## monoclinic Na2CrMoS4 (space group P2/m)
DFT-HSE06 results
theoretical band gap: 1.84 eV

## NaNbO3 (space group P4mm)
r²SCAN+U results
theoretical band gap: 2.18 eV
measured: NaNbO3 (Pbcm): band gap 3.48 eV

## hexagonal KBaSb (space group P-62m)
DFT-r2SCAN results
theoretical band gap: 1.03 eV

## orthorhombic ZnCo2S4 (space group Pnma)
DFT-HSE06 results
theoretical band gap: 0.66 eV

## tetragonal LiCuS (space group P4/nmm)
DFT-r2SCAN results
theoretical band gap: 1.62 eV
measured: LiCuS (phase not stated): optical gap 2.0 eV (indirect transition assumed, sputtered film, optical transmission and reflection)

## cubic CdIn2S4 (space group Fd-3m)
DFT-r2SCAN results
theoretical band gap: 1.76 eV
measured: band gap 2.28 eV (spinel, 300 K, indirect, allowed, optical)

## monoclinic CsB2F7 (space group P2_1/m)
r²SCAN0 results
theoretical band gap: 11.44 eV

## orthorhombic CsCaScTe3 (space group Cmcm)
DFT-PBE results
theoretical band gap: 1.58 eV

## tetragonal BeS2O7 (space group P-42_1m)
DFT-HSE06 results
theoretical band gap: 7.97 eV

## α-SnS
DFT-HSE06 results
theoretical band gap: 1.18 eV
measured: band gap 1.06 eV (single crystal, 300 K, indirect, XPS and IPES)

## tetragonal Hf2Si2SeS (space group P4/nmm)
DFT-r2SCAN results
theoretical band gap: 0.00 eV

## monoclinic LuSc3S6 (space group C2/m)
DFT-HSE06 results
theoretical band gap: 1.95 eV

## Ti6MoIr (space group Pm-3)
DFT-r2SCAN results
theoretical band gap: 0.00 eV

## orthorhombic RbTlS (space group Pnma)
DFT-HSE06 results
theoretical band gap: 2.34 eV

## Rb2Sr2PbTe (space group P4mm)
DFT-HSE06 results
theoretical band gap: 0.26 eV

## Cr2(CN2)3 (space group C2/m)
DFT-PBE results
theoretical band gap: 0.92 eV